compound & space group & case & method & remark & result & experiment \\
\hline
ordered Mg$_{0.5}$Zn$_{0.5}$F$_2$ & Cmmm & In substitutional on Zn (InZn), 1 out of 4 & PW91 & doubtful: the moment doesn't fit the electron count, so bands are partly filled on this k-mesh & net spin moment of the cell 0.531 μB; largest spin moment on one atom 0.170 μB & - \\
(11$\bar{2}$0)-oriented AlB$_3$N$_4$ surface & P3m1 & thickness t = 4.1 Å & DFT (PBE) & - & electron affinity 3.53 eV & - \\
ordered TiSe$_{0.5}$S$_{0.5}$ & Imm2 & - & DFT (PBEsol) & - & formation energy -1.42 eV per atom & - \\
SbI$_3$Cl$_5$F$_3$ & P1 & - & PBE+D3(BJ) & doubtful: the cell and its end members may not have kept one structure & energy of mixing from SbI3Cl8 and SbI3F8 in the P-1 structure 26.75 meV/atom & - \\
Al (aluminum) & R$\bar{3}$m & (10$\bar{1}$1)-oriented surface, thickness t = 5.8 Å & DFT (r2SCAN) & - & surface energy 0.76 J/m² & Al (Fm-3m): mean surface energy = 1.1 J/m² (300 K, approximate) \\
ScTaRu$_2$ & Fm$\bar{3}$m & - & DFT (PBE) & - & density of states at the Fermi level 0.113 states/eV per atom & - \\
WSSe & Pm & nanosheet, 1-layer & optB88-vdW & doubtful & ionization energy 5.21 eV & - \\
CrTiN$_2$ & P4/mmm & - & DFT (PBEsol) & - & density of states within about 0.4 eV of the Fermi level 0.474 states/eV per atom; spin polarisation near the Fermi level 13.95 %; largest spin moment on one atom 2.295 μB & - \\